Simulation summary

| Compound | Symmetry | System | Theory | Average volume per atom [Å³ per atom] |
|---|---|---|---|---|
| tetragonal ReAlGe | P4/nmm, #129 | - | PBEsol | 14.3 |
| rhombohedral HfWTi2C4 | R3m, #160 | - | PET-OMAD-S (machine-learned potential) | 10.5 |
| rhombohedral Mg6ZnO7 | R-3m, #166 | - | PBEsol | 9.4 |
| trigonal Al2TaC3 | P-3m1, #164 | (10-10) biaxial strain, ε = +2% | MACE-MPA-0 (machine-learned potential) | 10.7 |